{"formula": "V_N near the SiO2/GaN(1-100) interface", "case": "4.4 Å from interface 1 on the GaN side, site with 4 Ga neighbors", "xc": "HISS", "remark": "one site in one model; a metastable level in HSE06; the same calculation in HSE06 missed its lab check", "trap energy ET − EV for the +3/+2 transition, with respect to the GaN valence band [eV]": 0.78, "trap energy ET − EV for the +2/+1 transition, with respect to the GaN valence band [eV]": 0.76}
{"formula": "V_N–F pair near the Si3N4/GaN heterointerface on the polar faces", "case": "6.0 Å deep in GaN, interface 2, N-face (000-1) GaN/Si3N4", "xc": "r²SCAN", "remark": "one site in one model; a metastable level in HSE06; the same calculation in HSE06 missed its lab check", "trap energy ET − EV for the +2/+1 transition, with respect to the GaN valence band [eV]": 2.28, "trap energy ET − EV for the +1/0 transition, with respect to the GaN valence band [eV]": 1.76}
{"formula": "C on N's site with added H near the interface of Al2O3 on GaN(0001)", "case": "1.5 Å deep in GaN, interface 1, Ga-face (0001) GaN/Al2O3", "xc": "HSE06", "remark": "one site in one model; one charge is only metastable; includes a wider rearrangement of the stack; its depth differs with its charge; this method missed its lab check", "trap energy ET − EV for the +2/+1 transition, with respect to the GaN valence band [eV]": -0.03}